| crystal | symmetry | case | method | remark | result |
|---|---|---|---|---|---|
| Mg-Hf-Zn compound MgHfZn₂ | Fm3̄m, no. 225 | (110)-oriented surface, 6.9-Å-thick slab | r²SCAN | - | average distance from each atom to its closest neighbor 2.780 Å; geometric slab thickness excluding atomic radii 4.990 Å; min. internuclear distance 2.736 Å |
| YNiGa2 | Cmcm | (001) surface, 13.1 Å film | r²SCAN | - | D(E) averaged from about 0.2 eV below to about 0.2 eV above EF 0.645 states/eV per atom |
| chalcopyrite-type CuN₂P | - | point defect Ru_Cu, Ru doping level: 6.25% | GGA-PBEsol | - | net spin magnetisation per cell 1 μB; largest atomic spin magnetic moment 0.513 μB |
| Al₆AsP₄Sb | Pm, no. 6 | - | r2SCAN+rVV10 | - | calculated largest energy gap near the Fermi level 0.904 eV; calculated energy gap between occupied and unoccupied states 0.904 eV |
| Re2SSe2Te | P-1 | - | r2SCAN+D3(BJ) | - | heat of formation -0.5 eV per atom |
| Nb-Pd compound NbPd₂ | I4/mmm, no. 139 | (100)-oriented surface, 8.4-Å-thick slab | mBEEF | - | D(E) averaged from about 0.2 eV below to about 0.2 eV above EF 0.782 states/eV per atom |
| ordered SnS₀.₅Se₁.₅ | P2/m, no. 10 | - | PET-OMAD-S+D3(BJ) (machine-learned potential) | doubtful: it relaxed to a cell whose proportions differ from the given one's by over 8% | bulk elastic modulus 44 GPa |
| HfPtSi | P21/m | (010) surface, 5.8 Å film | HSE | doubtful: it includes the strain energy of another functional's geometry | surface energy per unit area 2.4 J/m^2 |
| BeAs₂ (beryllium arsenide) | P2₁/c, no. 14 | point defect V_As[0] (site 3 of 4), 48-site supercell | r2SCAN+rVV10 | - | net spin magnetisation per cell 1 μB; largest atomic spin magnetic moment 0.250 μB |
| Ca-La-Zn-In compound CaLaZnIn | F4̄3m, no. 216 | point defect Cd_In, 1 of 8 replaced | HSE | - | D(E) averaged from about 0.4 eV below to about 0.4 eV above EF 0.430 states/eV per atom |
| Y-Ir-Zn compound Y₅IrZn₄ | P4/mmm, no. 123 | (110)-oriented surface, 9.9-Å-thick slab | DFT-LDA | - | D(E) averaged from about 0.2 eV below to about 0.2 eV above EF 0.850 states/eV per atom |
| V3PO7 | - | (11-20) film, about 8 Å thick (on the ordered crystal's own axes) | GGA-PBEsol | - | largest atomic spin magnetic moment 1.684 μB |
| CrP₂ (chromium phosphide) | C2/m, no. 12 | (100)-oriented surface, 10.6-Å-thick slab | GGA-PBEsol | - | surface energy per unit area 1.7 J/m^2 |
| Heusler Co₂FeGe | Fm3̄m, no. 225 | point defect Ga_Fe, 1 of 8 replaced | r²SCAN | - | lattice parameter along the a axis 5.703 Å; mean dopant–neighbour distance over the 8 closest atoms 2.491 Å; volume change per atom -0.029 % |
| CsRbSnI₆ (cesium rubidium tin iodide) | F4̄3m, no. 216 | point defect Fe_Sn, 1 of 4 replaced | PBEsol+U | doubtful: the moment doesn't fit the electron count, so bands are partly filled on this k-mesh | net spin magnetisation per cell 5.497 μB; largest atomic spin magnetic moment 3.882 μB |
| Co-Pt-Ni compound Co₂Pt₄Ni₃ | C2/m, no. 12 | - | r²SCAN | - | D(E) averaged from about 0.4 eV below to about 0.4 eV above EF 0.912 states/eV per atom; spin polarisation in the vicinity of the Fermi level -63.29 %; largest atomic spin magnetic moment 2.106 μB |